Simulation summary

DFT-PBEsol run on V3SiC(110) surface [Cmcm, no. 63], 11.5 Å film finished: specific surface energy = 3.26 J m-2
r2SCAN+SOC run on Zr3Au(110) surface [P4/mmm, no. 123], 9.0 Å film finished: specific surface energy = 1.68 J m-2
PET-OMat-S (machine-learned potential) run on FeBi2HfO6 [P21/c], (010) surface, 12.0 Å film finished: specific surface energy = 0.71 J m-2
HSE12s run on SrZn2InGa(100) surface [I4mm, no. 107], 4.4 Å film (remark: doubtful: it includes the strain energy of another functional's geometry) finished: specific surface energy = 0.80 J m-2
DFT (LDA) run on BaSrZnAl [R3m], (11-20) surface, 4.5 Å film (remark: doubtful: it includes the strain energy of another functional's geometry) finished: specific surface energy = 0.61 J m-2
WC run on Sn3SeTe2(11-20) surface [P-3m1, no. 164], 4.4 Å film (remark: doubtful: it includes the strain energy of another functional's geometry) finished: specific surface energy = 0.32 J m-2
optB88-vdW run on TiTaMoRh [F-43m], (110) surface, 4.4 Å film (remark: doubtful: it includes the strain energy of another functional's geometry) finished: specific surface energy = 2.55 J m-2
r2SCAN+SOC run on CaIrP(110) surface [I4_1md, no. 109], 11.7 Å film (remark: doubtful: it includes the strain energy of another functional's geometry) finished: specific surface energy = 1.15 J m-2
HSEsol run on Fe2CoNi3(11-20) surface [P-3m1, no. 164], 7.4 Å film (remark: doubtful: it includes the strain energy of another functional's geometry) finished: specific surface energy = 1.91 J m-2
DFT-r2SCAN run on TiCoAl2(11-20) surface [R-3m, no. 166], 4.1 Å film finished: specific surface energy = 1.64 J m-2
MS-B86bl run on TiPdP [Pnma], (001) surface, 3.6 Å film (remark: doubtful: it includes the strain energy of another functional's geometry) finished: specific surface energy = 1.80 J m-2
PET-MAD-S 1.6+D3(BJ) (machine-learned potential) run on SrCa4S5(010) surface [C2/m, no. 12], 8.1 Å film finished: specific surface energy = 1.13 J m-2
DFT-r2SCAN run on InGa2Al2N5 [I4mm], (110) surface, 6.4 Å film finished: specific surface energy = 0.91 J m-2
DFT-HSE06 run on α-Mg2C3(100) surface, 7.9 Å film finished: specific surface energy = 1.45 J m-2
EAM (force field) run on Ta5W4(110) surface [I4/mmm, no. 139], 13.7 Å film finished: specific surface energy = 2.15 J m-2
PET-MAD-S 1.6 (machine-learned potential) run on Fr4OCl2(100) surface [I4/mmm, no. 139], 8.7 Å film finished: specific surface energy = 0.13 J m-2